First-principles data

MgZr6Sn (space group P-6m2, #187), start: r²SCAN | G0W0 from r2SCAN | Z(E_F) from r2SCAN-based G0W0: 0.69 | band narrowing at E_F from r2SCAN to G0W0: 6 % | G0W0 occupied bandwidth (r2SCAN starting point): 4.86 eV